First-principles data

Compound; Space group; System; Functional; Mean distance to the nearest neighbour [Å]; Shortest distance from Zr to its first shell of neighbours [Å]; Longest distance from Zr to its first shell of neighbours [Å]
FeZr2B2; P4/mbm; [001]–[100] shear strain: +3.6%; PBE; 2.208; 2.464; 2.545